Calculated properties

first intermediate in the aqueous cleavage of the Si-N bond of SiF-NH at a corner of the cage Si4(NH)6, whose other corners bear H (a cluster model of silicon nitride) by OH⁻, 3 further explicit waters, etchant at 1 mol/L, associative path; at this point: adduct by ωB97M-V/SMD//B3LYP-D4 → Wiberg bond index (WBI) for the Si-N bond to the departing group 0.66, intrinsic atomic orbital (IAO) charge on the Si center 1.76 e, IAO charge q(N) of the leaving atom -1.16 e, Wiberg bond index of the newly formed Si–O bond 0.72
fifth transition state in the aqueous cleavage of the Si-N bond of Si(OSiH3)2(NH2)-NHSiH3 (a cluster model of silicon oxynitride) by F⁻, 3 further explicit waters, etchant at 1 mol/L, associative path; at this point: H transfer by ωB97M-V/SMD//B3LYP-D4 → Wiberg bond index (WBI) for the Si-N bond to the departing group 0.39, intrinsic atomic orbital (IAO) charge on the Si center 1.80 e, IAO charge q(N) of the leaving atom -0.93 e
intermediate (IM) on the aqueous-phase pathway for Si–N bond breaking by HF in the Si(NH₂)₃-NHCH₃ cluster model of SiCN, 3 further explicit waters, etchant at 1 mol/L, associative path; at this point: adduct by ωB97M-V/SMD//B3LYP-D4 → Wiberg bond index (WBI) for the Si-N bond to the departing group 0.39, intrinsic atomic orbital (IAO) charge on the Si center 1.77 e, IAO charge q(N) of the leaving atom -0.62 e, Wiberg bond index of the newly formed Si–F bond 0.49
third transition state in the aqueous cleavage of the Si-N bond of Si(OH)F2-NHSiH3 (a cluster model of silicon nitride) by F⁻, 3 further explicit waters, etchant at 1 mol/L, associative path; at this point: Si-F forms by ωB97M-V/SMD//B3LYP-D4 → Wiberg bond index (WBI) for the Si-N bond to the departing group 0.42, intrinsic atomic orbital (IAO) charge on the Si center 1.93 e, IAO charge q(N) of the leaving atom -0.95 e, Wiberg index of the developing Si···F bond 0.13
first intermediate in silicon nitride etching by aqueous H₃PO₄, modeled as Si-N cleavage in the Si(NH₂)₂F-NHSiH₃ cluster, 2 further explicit waters, etchant at 1 mol/L, associative path; at this point: adduct by ωB97M-V/SMD//B3LYP-D4 → Wiberg bond index (WBI) for the Si-N bond to the departing group 0.79, intrinsic atomic orbital (IAO) charge on the Si center 1.81 e, IAO charge q(N) of the leaving atom -1.18 e, Wiberg bond index of the newly formed Si–O bond 0.59
second transition state in the aqueous cleavage of the Si-N bond of Si(NH2)3-N(SiH3)2 (a cluster model of silicon nitride) by HF with H3PO4, 3 further explicit waters, etchant at 1 mol/L, its parts already together, associative path; at this point: H transfer by ωB97M-V/SMD//B3LYP-D4 → Wiberg bond index (WBI) for the Si-N bond to the departing group 0.74, intrinsic atomic orbital (IAO) charge on the Si center 1.77 e, IAO charge q(N) of the leaving atom -1.32 e
sixth intermediate in the aqueous cleavage of the Si-N bond of Si(NH2)F2-NH2 (a cluster model of silicon nitride) by water (helped by H3PO4), 3 further explicit waters, etchant at 1 mol/L, associative path; at this point: adduct by ωB97M-V/SMD//B3LYP-D4 → Wiberg bond index (WBI) for the Si-N bond to the departing group 0.47, intrinsic atomic orbital (IAO) charge on the Si center 1.89 e, IAO charge q(N) of the leaving atom -0.76 e
fifth intermediate in the aqueous cleavage of the Si-N bond of Si(NH2)2F-NHSiH3 (a cluster model of silicon nitride) by H3PO4, 6 further explicit waters, etchant at 1 mol/L, associative path; at this point: adduct by ωB97M-V/SMD//B3LYP-D4 → Wiberg bond index (WBI) for the Si-N bond to the departing group 0.47, intrinsic atomic orbital (IAO) charge on the Si center 1.81 e, IAO charge q(N) of the leaving atom -0.93 e
first intermediate in the aqueous cleavage of the Si-N bond of Si(NH2)2F-N(SiH3)2 (a cluster model of silicon nitride) by water, 3 further explicit waters, in pure water, associative path; at this point: adduct by ωB97M-V/SMD//B3LYP-D4 → Wiberg bond index (WBI) for the Si-N bond to the departing group 0.71, intrinsic atomic orbital (IAO) charge on the Si center 1.79 e, IAO charge q(N) of the leaving atom -1.33 e, Wiberg bond index of the newly formed Si–O bond 0.28
first intermediate in the aqueous cleavage of the Si-N bond of Si(NH2)2F-NHSiH3 (a cluster model of silicon nitride) by water, no further explicit waters, etchant at 1 mol/L, associative path; at this point: adduct by ωB97M-V/SMD//B3LYP-D4 → Wiberg bond index (WBI) for the Si-N bond to the departing group 0.73, intrinsic atomic orbital (IAO) charge on the Si center 1.81 e, IAO charge q(N) of the leaving atom -1.20 e, Wiberg bond index of the newly formed Si–O bond 0.68
second transition state in the aqueous cleavage of the Si-N bond of SiF3-N(SiH3)2 (a cluster model of silicon nitride) by HF with acetic acid, 3 further explicit waters, etchant at 1 mol/L, its parts already together, associative path; at this point: H transfer by ωB97M-V/SMD//B3LYP-D4 → Wiberg bond index (WBI) for the Si-N bond to the departing group 0.61, intrinsic atomic orbital (IAO) charge on the Si center 2.02 e, IAO charge q(N) of the leaving atom -1.22 e
fifth transition state in the aqueous cleavage of the Si-N bond of Si(NH2)2F-NHSiH3 (a cluster model of silicon nitride) by NH3, 3 further explicit waters, etchant at 1 mol/L, associative path; at this point: H transfer by ωB97M-V/SMD//B3LYP-D4 → Wiberg bond index (WBI) for the Si-N bond to the departing group 0.42, intrinsic atomic orbital (IAO) charge on the Si center 1.76 e, IAO charge q(N) of the leaving atom -0.93 e
fifth transition state in the aqueous cleavage of the Si-N bond of Si(OSiH3)(NH2)2-NHSiH3 (a cluster model of silicon oxynitride) by HF with H3O⁺, 3 further explicit waters, etchant at 1 mol/L, its parts already together, associative path; at this point: 2 H transfers by ωB97M-V/SMD//B3LYP-D4 → Wiberg bond index (WBI) for the Si-N bond to the departing group 0.59, intrinsic atomic orbital (IAO) charge on the Si center 1.80 e, IAO charge q(N) of the leaving atom -1.11 e
the first transition state in the aqueous cleavage of the Si-N bond of Si(CH3)(OH)2-NHSiH3 (a cluster model of SiCN) by HF with H3O⁺, 3 further explicit waters, etchant at 1 mol/L, its parts already together, associative path; at this point: Si-F forms and 2 H transfers by ωB97M-V/SMD//B3LYP-D4 → Wiberg bond index (WBI) for the Si-N bond to the departing group 0.54, intrinsic atomic orbital (IAO) charge on the Si center 1.79 e, IAO charge q(N) of the leaving atom -0.95 e, Wiberg index of the developing Si···F bond 0.15
fourth intermediate in the aqueous cleavage of the Si-N bond of Si(NH2)3-NHSi(OH)3 (a cluster model of silicon nitride) by water (helped by H3PO4), 3 further explicit waters, etchant at 1 mol/L, associative path; at this point: adduct by ωB97M-V/SMD//B3LYP-D4 → Wiberg bond index (WBI) for the Si-N bond to the departing group 0.69, intrinsic atomic orbital (IAO) charge on the Si center 1.72 e, IAO charge q(N) of the leaving atom -1.22 e
the first intermediate in the aqueous cleavage of the Si-N bond of Si(NHSiH3)(OH)2-NHSiH3 (a cluster model of silicon nitride) by HF with H3O⁺, 3 further explicit waters, etchant at 1 mol/L, its parts already together, associative path; at this point: adduct by ωB97M-V/SMD//B3LYP-D4 → Wiberg bond index (WBI) for the Si-N bond to the departing group 0.78, intrinsic atomic orbital (IAO) charge on the Si center 1.84 e, IAO charge q(N) of the leaving atom -1.19 e, Wiberg bond index of the newly formed Si–F bond 0.47
second transition state for cleavage of the Si-N bond in the silicon nitride cluster model SiF₃-NHSiH₃ by aqueous HF₂⁻, no further explicit waters, etchant at 1 mol/L, associative path; at this point: Si-F forms and H transfer by ωB97M-V/SMD//B3LYP-D4 → Wiberg bond index (WBI) for the Si-N bond to the departing group 0.53, intrinsic atomic orbital (IAO) charge on the Si center 2.03 e, IAO charge q(N) of the leaving atom -1.01 e, Wiberg index of the developing Si···F bond 0.09
first TS of Si-N bond scission by the OH⁻ ion in aqueous solution (Si(NH₂)₂F-NHSiH₃ cluster model of silicon nitride), 1 further explicit water, etchant at 1 mol/L, associative path; at this point: Si-O forms by ωB97M-V/SMD//B3LYP-D4 → Wiberg bond index (WBI) for the Si-N bond to the departing group 0.75, intrinsic atomic orbital (IAO) charge on the Si center 1.82 e, IAO charge q(N) of the leaving atom -1.20 e, Wiberg index of the developing Si···O bond 0.13
first intermediate in the aqueous cleavage of the Si-N bond of Si(OH)-NH at a corner of the cage Si4(NH)6, whose other corners bear H (a cluster model of silicon nitride) by water (helped by H3PO4), 3 further explicit waters, etchant at 1 mol/L, associative path; at this point: adduct by ωB97M-V/SMD//B3LYP-D4 → Wiberg bond index (WBI) for the Si-N bond to the departing group 0.70, intrinsic atomic orbital (IAO) charge on the Si center 1.76 e, IAO charge q(N) of the leaving atom -1.17 e
sixth transition state in the aqueous cleavage of the Si-N bond of Si(NH2)2-NH in the ring Si(NH2)2NH(SiH2NH)2 (a cluster model of silicon nitride) by acid hydrolysis with H3O⁺, 3 further explicit waters, etchant at 1 mol/L, associative path; at this point: Si-N breaks by ωB97M-V/SMD//B3LYP-D4 → Wiberg bond index (WBI) for the Si-N bond to the departing group 0.20, intrinsic atomic orbital (IAO) charge on the Si center 1.76 e, IAO charge q(N) of the leaving atom -0.98 e
first transition state (TS1) along the pathway by which HF breaks the Si–N bond of Si(CH₃)(OH)₂-NHSiH₃ (a cluster representing SiCN) in water, 3 further explicit waters, etchant at 1 mol/L, associative path; at this point: Si-F forms by ωB97M-V/SMD//B3LYP-D4 → Wiberg bond index (WBI) for the Si-N bond to the departing group 0.51, intrinsic atomic orbital (IAO) charge on the Si center 1.78 e, IAO charge q(N) of the leaving atom -0.94 e, Wiberg index of the developing Si···F bond 0.12
third transition state in the aqueous cleavage of the Si-N bond of Si(NHSiH3)2F-NHSiH3 (a cluster model of silicon nitride) by HO2⁻ (keeping its O-O bond), 3 further explicit waters, etchant at 1 mol/L, associative path; at this point: Si-N breaks by ωB97M-V/SMD//B3LYP-D4 → Wiberg bond index (WBI) for the Si-N bond to the departing group 0.18, intrinsic atomic orbital (IAO) charge on the Si center 1.83 e, IAO charge q(N) of the leaving atom -0.99 e
the first transition state in the aqueous cleavage of the Si-N bond of Si(CH3)(OH)2-NHSiH3 (a cluster model of SiCN) by HF2⁻, 3 further explicit waters, etchant at 1 mol/L, associative path; at this point: Si-F forms by ωB97M-V/SMD//B3LYP-D4 → Wiberg bond index (WBI) for the Si-N bond to the departing group 0.50, intrinsic atomic orbital (IAO) charge on the Si center 1.77 e, IAO charge q(N) of the leaving atom -0.96 e, Wiberg index of the developing Si···F bond 0.15
first transition state in the aqueous cleavage of the Si-N bond of Si(OSiH3)2(OH)-NHSiH3 (a cluster model of silicon oxynitride) by OH⁻, 3 further explicit waters, etchant at 1 mol/L, associative path; at this point: Si-O forms and H transfer by ωB97M-V/SMD//B3LYP-D4 → Wiberg bond index (WBI) for the Si-N bond to the departing group 0.77, intrinsic atomic orbital (IAO) charge on the Si center 1.85 e, IAO charge q(N) of the leaving atom -1.19 e, Wiberg index of the developing Si···O bond 0.15